DFT-PBEsol run on GaAl₄As₄Bi (#119) finished: arithmetic mean of the Voigt and Reuss shear moduli = 35.09 GPa, Young's modulus E in the Hill approximation = 89.08 GPa, C11 = 120.0 GPa, C12 = 25.53 GPa, C13 = 47.99 GPa
HSE12 run on LaSc₃S₄ (lanthanum scandium sulfide) (#221), -1.5% biaxial strain in the (001) plane finished: electronic DOS in a window of about ±0.2 eV centered on the Fermi energy = 0.415 states/eV per atom, strain energy = 7.723 meV atom⁻¹, average of the two in-plane principal stresses (tension taken as positive) = -4.310 GPa
hybrid DFT (HSE06) run on manganese hexafluorotitanate (#2) finished: magnetization M = 0.00 μB per atom
MACE-MPA-0+D3(BJ) (machine-learned potential) run on Hf₂NiS₄ (hafnium nickel sulfide) (#8) finished: formation energy = -1.50 eV/atom
MACE-MPA-0 (machine-learned potential) run on TlCdInI6 (P312) finished: B0 = 10 GPa
PBEsol+U run on NaTbO2 (I41/amd), -1% biaxial strain in the (001) plane finished: magnetization M = 1.50 μB per atom
HSE03 run on ordered SnS₀.₄Se₀.₄Te₀.₂ (#160) finished: theoretical min. direct gap = 0.303 eV
optPBE-vdW run on Ra₃BaO₄ (radium barium oxide) (#65) finished: theoretical VBM–CBM gap = 2.02 eV
SevenNet-0 (machine-learned potential) run on open-framework Si (Si24) (Cmcm), +1.12% shear strain between [010] and [001] finished: minimum optical phonon frequency ω_min at the Γ point (imaginary modes negative) = 53.08 cm-1
hybrid DFT (HSE06) run on LiNa₂I₃Br₆ (#12) finished: volume = 36.0 Å^3/atom
DFT (r2SCAN) run on Sb₃AsNb₄O₁₆ (#1) finished: crystal density = 5.255 g/cc, average nearest-neighbor distance = 1.884 Å, unit cell dimension a = 5.472 Å, unit-cell parameter b = 7.649 Å, length of lattice vector c = 8.269 Å, mean bond length between the As site and its 5 nearest neighbours = 2.269 Å
DFT-PBEsol run on RbTlSn₂Cl₆ (rubidium thallium tin chloride) (#146) finished: formation energy = -1.25 eV/atom
DFT-PBEsol run on VCu₃S₂Te₂ (#35) finished: me* = 1.29 m_0
GFN1-xTB (tight binding) run on 4H-silicon carbide, -1% biaxial strain in the (10-10) plane finished: strain energy = 3.264 meV atom⁻¹, average of the two in-plane principal stresses (tension taken as positive) = -4.676 GPa
DFT (r2SCAN) run on Ru₅Ge (ruthenium germanide) (#10), +1% uniaxial strain along [010] finished: longest Ge–neighbour distance in the first coordination sphere = 2.768 Å, ⟨ε⊥⟩ = -0.347 %
DFT-PBEsol run on HgBe₄S₅ (mercury beryllium sulfide) (#119), -1% uniaxial strain along [110] finished: minimum optical phonon frequency ω_min at the Γ point (imaginary modes negative) = 32.64 cm-1, average high-frequency dielectric constant = 6.255, direction-averaged n(0) = 2.501
hybrid DFT (HSE06) run on Y₃In intermetallic (#123) (remark: doubtful: it includes the strain energy of another functional's geometry) finished: formation energy = -0.31 eV/atom
DFT-PBEsol run on CdCaOTe (#186) (remark: without LO-TO splitting) finished: highest phonon wavenumber at q = 0 (without LO–TO splitting) = 510 cm-1
DFT (r2SCAN) run on Ag₂KAsCl₆ (#148) (remark: without LO-TO splitting) finished: highest phonon wavenumber at q = 0 (without LO–TO splitting) = 255 cm-1
DFT (LDA) run on MgPtPdGe (magnesium platinum palladium germanide) (#47) finished: formation energy = -0.60 eV/atom
r²SCAN+D3(BJ)-ATM run on Zn2Hg2SSe2Te (Pmm2) finished: me* = 0.05 m_0
DFT (LDA) run on ScIrSn intermetallic (#216) finished: theoretical VBM–CBM gap = 0.00 eV
hybrid DFT (HSE06) run on Mg₃Cu₂In intermetallic (#123), +0.75% biaxial strain in the (001) plane (remark: doubtful: this method may have relaxed the cell to another structure than the given one; without LO-TO splitting) finished: highest phonon wavenumber at q = 0 (without LO–TO splitting) = 260 cm-1
DFT (LDA) run on TiSi₅C₆ (#156) finished: me* = 1.16 m_0